1. Li₂S (Pnma, no. 62), neutral Li vacancy (V_Li) (4-fold site), 48-atom simulation cell, Li-rich chemical potentials: SevenNet-l3i5 (machine-learned potential) formation energy E_f 2.00 eV
2. Au₅BaBr₁₀Rb₁₄ (I4/m, no. 87): r2SCAN a 10.93 Å, length of lattice vector c 20.78 Å
3. Lu2ZrO5 (Cmcm): HISS+SOC calculated energy band gap 6.51 eV
4. AlCaGePd (R3m, no. 160): r2SCAN atomic volume 20.9 Å³/atom
5. Mo₄Zr (100) surface (I4/m, no. 87), t_film = 7.2 Å: HSEsol (remark: doubtful: it includes the strain energy of another functional's geometry) surface energy σ 2.90 J/m^2
6. CoWP2 (P63/mmc): PBEsol (remark: doubtful) D(E) averaged from about 0.2 eV below to about 0.2 eV above EF 0.424 states/eV per atom
7. CsB3H3 (Fm-3m), neutral Cs vacancy, 28-atom cell: MGGAC total magnetization of the cell 1 μ_B, maximum spin magnetic moment on a single atom 0.087 μ_B
8. GaI₄K₂Na (P2/m, no. 10), neutral I vacancy (V_I) (next to 2 Ga, 3 K and 1 Na), 32-atom cell, chemical potentials of the pure elements: LDA (remark: doubtful: it includes the strain energy of another functional's geometry) formation energy E_f 3.87 eV
9. BeNaSb (112̄0) surface (P6₃/mmc, no. 194), t_film = 4.1 Å: HSE06 mean nearest-neighbour distance 2.470 Å, separation of the film's two opposite outermost atomic planes 2.631 Å, shortest interatomic distance 2.272 Å
10. CdS₂TeZn₂ (P3m1, no. 156): r2SCAN+D3(BJ) formation enthalpy -0.75 eV per atom
11. F₄HLi₅ (R3̄m, no. 166), F-site O (O_F) (site 1 of 2), 1/16 substitution: r2SCAN a 2.839 Å, length of lattice vector c 34.73 Å, average distance from the impurity site to the 6 nearest atoms 1.917 Å, per-atom volume change ΔV/V0 1.255 %
12. Pd (Fm3̄m, no. 225), substitutional Ti impurity (Ti_Pd), 1/27 substitution: r2SCAN+SOC substitution energy E_sub -3.51 eV